formula; space group; functional; result
YAu8Al2; #12; r²SCAN; "interband imaginary permittivity ε″ at 0.5 eV 72; interband imaginary permittivity ε″ at 0.75 eV 52; interband imaginary permittivity ε″ at 1 eV 48; interband imaginary permittivity ε″ at 1.25 eV 40; interband imaginary permittivity ε″ at 1.5 eV 30; interband imaginary permittivity ε″ at 2 eV 20"
BaSr4Cu2N4; #130; r²SCAN; "V_zz at the Ba nucleus 27.9 ×10²¹ V/m²; barium electric field gradient (EFG) asymmetry parameter 0.00; magnitude of e²qQ/h at the Ba site 159 MHz; highest nuclear quadrupole resonance frequency of barium 79.5 MHz; V_zz at the Sr nucleus -9.78 ×10²¹ V/m²; strontium electric field gradient (EFG) asymmetry parameter 0.47"
CaY2Pd; #123; r²SCAN; "reflectance at a wavelength of 450 nm 51 %; reflectance at a wavelength of 550 nm 56 %; reflectance at a wavelength of 633 nm 61 %; reflectance at a wavelength of 650 nm 60 %"
LaTiSb3; #57; r2SCAN+rVV10; calculated band gap 0.0 eV
ZrCuAuAl; #187; r²SCAN; "interband imaginary permittivity ε″ at 3 eV 14; interband imaginary permittivity ε″ at 5 eV 12"
Ti2V4Au3C3; #15; r²SCAN; N(E_F) including spin-orbit coupling 0.60 per eV per atom
Ti6VGa; #38; r²SCAN; "elastic stiffness C11 167 GPa; elastic stiffness C12 99.4 GPa; elastic stiffness C13 69.0 GPa; elastic stiffness C22 134 GPa; elastic stiffness C23 98.3 GPa; elastic stiffness C33 157 GPa"
CoPt2Zn; #123; r²SCAN; ΔE_f -0.4 eV per atom
ScTaNi4Al2; P4/mmm; r²SCAN; "ħω_p 4.13 eV; v_F,rms 3.75 ×10⁵ m/s; product of electrical resistivity ρ and carrier mean free path λ 11.3 ×10⁻¹⁶ Ω m²; ħω_p,min 4.12 eV; max. plasma freq. 4.14 eV; product of bulk resistivity and mean free path (ρ_0λ) along the optimal axis 11.2 ×10⁻¹⁶ Ω m²"
Ge2P2S6; P21/c; r²SCAN; ΔE_f -0.3 eV per atom
Li2Tl2IrO6; #12; r²SCAN; "V_zz at the Li nucleus -0.22 ×10²¹ V/m²; lithium electric field gradient (EFG) asymmetry parameter 0.64; magnitude of e²qQ/h at the Li site 0.215 MHz; highest nuclear quadrupole resonance frequency of lithium 0.115 MHz; V_zz at the Tl nucleus 20.6 ×10²¹ V/m²; thallium electric field gradient (EFG) asymmetry parameter 0.05"
CuNi2Co3S8; #160; r²SCAN; largest sphere-integrated spin magnetic moment 0.36 μ_B
BaCaInN; #63; r2SCAN+rVV10; "interband imaginary permittivity ε″ at 0.5 eV 22; interband imaginary permittivity ε″ at 0.75 eV 3.6; interband imaginary permittivity ε″ at 1 eV 5.7; interband imaginary permittivity ε″ at 1.25 eV 6.1; interband imaginary permittivity ε″ at 1.5 eV 6.8; interband imaginary permittivity ε″ at 2 eV 10"
RbYbF3; #221; r²SCAN; "5d-projected local density of states at the Fermi level per eV per ytterbium atom 0.003; 4f-projected local density of states at the Fermi level per eV per ytterbium atom 3.18; 2p-projected local density of states at the Fermi level per eV per fluorine atom 0.010"
Y5RhIn2; Pbam; r²SCAN; "interband imaginary permittivity ε″ at 3 eV 10; interband imaginary permittivity ε″ at 5 eV 6.3"
La2Zn3; #63; r²SCAN; bulk modulus 41.5 GPa
Ce4CmO10; I4/mmm; HSE; "calculated lowest direct bandgap 1.47 eV; calculated energy gap including spin-orbit interaction 1.38 eV"
Y2Cu12Al5; #166; r²SCAN; "Bader volume averaged over Y sites 15.3 Å^3; Bader volume averaged over Cu sites 15.8 Å^3; Bader volume averaged over Al sites 9.8 Å^3"
Mg4Pd2InGa; #187; r²SCAN; "CIE L* 81; a* value 1; b* 5; metric chroma C*_ab 5"
C26H14F4I2N6; P-1; r2SCAN+rVV10; "elastic stiffness C44 8.3 GPa; elastic stiffness C55 10.0 GPa; elastic stiffness C66 6.5 GPa; elastic stiffness C14 2.0 GPa; elastic stiffness C15 -9.2 GPa; elastic stiffness C16 -3.6 GPa"
stannite-type CuZn2InSe4; -; r²SCAN; "average Bader charge of Cu 0.42 e; average Bader charge of Zn 0.82 e; average Bader charge of In 1.13 e; average Bader charge of Se -0.80 e"
K2CaPaSe4; #10; r2SCAN+rVV10; largest sphere-integrated spin magnetic moment 0.98 μ_B
2H-WS2; #194; r2SCAN+rVV10; electron effective mass 0.56 mₑ
BaGeP; #51; r2SCAN+rVV10; "average Bader charge of Ba 1.35 e; average Bader charge of Ge -0.18 e; average Bader charge of P -1.17 e"
Li2Mg2Rh2InGa; P-4m2; r²SCAN; "V_zz at the Li nucleus -0.03 ×10²¹ V/m²; V_zz at the In nucleus -1.42 ×10²¹ V/m²; indium electric field gradient (EFG) asymmetry parameter 0.00; magnitude of e²qQ/h at the In site 26.6 MHz; highest nuclear quadrupole resonance frequency of indium 4.43 MHz; V_zz at the Ga nucleus 0.87 ×10²¹ V/m²"
BaHAsO4·H2O; #61; HSE; "calculated lowest direct bandgap 6.16 eV; calculated energy gap including spin-orbit interaction 6.16 eV"
Pb2EuAl3O8; #224; r²SCAN; electron effective mass 37.00 mₑ
KYbSe2; R-3m; r2SCAN+rVV10; "5d-projected local density of states at the Fermi level per eV per ytterbium atom 0.030; 4f-projected local density of states at the Fermi level per eV per ytterbium atom 2.06; 4p-projected local density of states at the Fermi level per eV per selenium atom 0.46"
ScCo3As2; #12; r²SCAN; volume per atom 14 Å³/atom
Y3Ag3ZrSe8; #166; r2SCAN+rVV10; "Bader volume averaged over Ag sites 19.4 Å^3; Bader volume averaged over Y sites 15.1 Å^3; Bader volume averaged over Zr sites 13.6 Å^3; Bader volume averaged over Se sites 31.9 Å^3"
AgAu7; #225; r²SCAN; volume per atom 17 Å³/atom
Y3MnCo3; #12; r²SCAN; net magnetic moment μ 0.0 μ_B/atom